First-principles data

Calculations on the Y-H pair (Y$_{\mathrm{Al}}$–H$_{\mathrm{i}}$) in α-aluminum(III) oxide (charge +1, atom: Y with 7 O at 2.04 to 3.06 Å, part of the defect) with r2SCAN ΔSCF (remark: such values missed their lab check, which had only other elements) yield an Y 3d core-level binding energy shift relative to substitutional Y on the Al site in charge state 0 of 0.66 eV, an initial-state component of the Y 3d XPS chemical shift, referenced to yttrium substituting for aluminum in the 0 charge state of 0.65 eV and a final-state relaxation contribution to the Y 3d BE shift (reference: Y on the Al sublattice at charge 0) of 0.01 eV. Calculations on the Ti-Y pair (Ti$_{\mathrm{Al}}$–Y$_{\mathrm{Al}}$) in wurtzite aluminium nitride (charge +1, atom: Y with 5 N at 2.15 to 2.96 Å, part of the defect) with HSE06 ΔSCF on r2SCAN geometries (remark: such values missed their lab check, which had only other elements) yield an Y 3d core-level binding energy shift relative to substitutional Y on the Al site in charge state 0 of 0.64 eV.